First-principles data

Within DFT (r2SCAN), tetragonal TiPt5P [P4/mmm, No. 123] (remark: the magnetic order is undecided) is found to have a net magnetization of 0.0 μ_B/atom.